Computed values

Ca2MgS3 (space group P-3m1) by r2SCAN → enthalpy of formation -2.19 eV/atom